1. InGaZnO4 [P2/m, monoclinic], S substituting for O (S_O), cation-ordered structure, lowest-energy configuration for each charge state: r²SCAN (remark: not checked against measurements) Ω_rel at q = 0 14.0 Å³, dE_f/dε for biaxial strain in the (001) plane, tension positive, q = 0 -17 meV/%, strain derivative of the defect formation energy under uniaxial tension along [100], charge state 0 -8 meV/%
2. 4H-SiC [P63mc, hexagonal], Ru at an interstitial site (Ru_i), charge-state-specific ground-state geometry: HSE (remark: not checked against measurements) relaxation volume at charge +1, Fermi level at the top of the valence band 12.8 Å³, relaxation volume at charge +1, Fermi level at the bottom of the conduction band 13.2 Å³, slope of defect formation energy vs. (001) biaxial tensile strain, charge state +1, Fermi level at VBM -428 meV/%, strain derivative of the defect formation energy for uniaxial stress along [100] (tensile strain positive), charge state +1, E_F at the VBM, minimum over defect orientations -187 meV/%, strain coefficient of the formation energy (tension positive) for uniaxial loading along [100] with free lateral relaxation, most positive over orientations, charge +1, Fermi level at E_V -134 meV/%